{"compound": "hexagonal RbTlSc2Se4 (rubidium thallium scandium selenide)", "space_group": "P-6m2", "method": "r2SCAN meta-GGA", "harmonic mean of the directional hole effective masses [m_e]": 0.605, "arithmetic mean of the Voigt and Reuss shear moduli [GPa]": 26.70, "polycrystalline Young's modulus (Hill) [GPa]": 66.98, "second-order elastic constant C11 [GPa]": 80.62, "second-order elastic constant C12 [GPa]": 27.84}
{"compound": "orthorhombic Ba3SSe2", "space_group": "Immm", "system": "+3% shear strain between [001] and [100]", "method": "TASK", "harmonic mean of the directional hole effective masses [m_e]": 0.625}
{"compound": "rhombohedral YSiO", "space_group": "R-3m", "method": "MS1", "harmonic mean of the directional hole effective masses [m_e]": 0.806, "median energy of optical transitions [eV]": 4.431}
{"compound": "monoclinic CrSO4", "space_group": "C2/c", "method": "r2SCAN meta-GGA", "remark": "doubtful", "harmonic mean of the directional hole effective masses [m_e]": 7.465}
{"compound": "stannite CdCu2SiTe4", "space_group": "I-42m", "system": "-2.4% biaxial strain in the (110) plane", "method": "r2SCAN meta-GGA", "harmonic mean of the directional hole effective masses [m_e]": 0.225, "energy difference ΔE with respect to the unstrained lattice [meV atom⁻¹]": 10.43, "average in-plane stress (tensile positive) [GPa]": -2.471}
{"compound": "orthorhombic V2MoO8 (vanadium molybdenum oxide)", "space_group": "Cmm2", "system": "-0.75% uniaxial strain along [100]", "method": "DFT (PBEsol)", "harmonic mean of the directional hole effective masses [m_e]": 1.967, "energy difference ΔE with respect to the unstrained lattice [meV atom⁻¹]": 0.476, "stress along the uniaxial loading direction (positive for tension) [GPa]": -1.562}
{"compound": "β-lithium nitride", "method": "r2SCAN meta-GGA", "harmonic mean of the directional hole effective masses [m_e]": 1.242}
{"compound": "monoclinic C5H4N2S2", "space_group": "P21/m", "method": "HSE06+D3(BJ)", "remark": "doubtful", "harmonic mean of the directional hole effective masses [m_e]": 3.184}